Calculated properties

[r²SCAN+rVV10] Na3Sb2Te3 [No. 146], spin-restricted: E_f = -0.5 eV/atom
[r²SCAN+U] Li2Mn3F12 [No. 148]: theoretical density = 3.68 g/cm3, formation energy with respect to competing phases = 24 meV atom⁻¹